Calculated properties

- TiSi2 in Fddd, free-standing 1.24 nm thick (111) film, with a the shortest axis and c the longest, 20 atomic layers, both faces Si-terminated and cut 0.28 Å above the next Si layer, with 4.4 O atoms/nm² adsorbed in an ordered layer on the top face: r2SCAN (remark: not checked against measurements; partly reconstructed from the ideal cut; for the clean film: partly reconstructed from the ideal cut) energy of adsorption per oxygen atom from 1/2 O₂, negative when bound, neglecting zero-point vibrations -3.85 eV